## monoclinic ZrO<sub>2</sub> (P2<sub>1</sub>/c, #14), carbon–carbon defect pair (C<sub>O</sub>–C<sub>O</sub>), charge -1, spin 1/2, on the O site with 4 Zr at a mean 2.21 Å and the O site with 3 Zr at a mean 2.09 Å, about C1 symmetry, nucleus: Zr with 6 O at 2.03 to 2.51 Å and 1 C at 2.26 Å, 2.26 Å from the atom with the most spin
PBEsol on HSE06 geometries results
remark: hardly checked against measurements for such a metal; this charge is never the stable one; the orbital term is left out, and may be large; the isotropic part lacks core polarization
⁹¹Zr dipolar hyperfine term T (A∥ = a<sub>iso</sub> + 2T): 4.03 MHz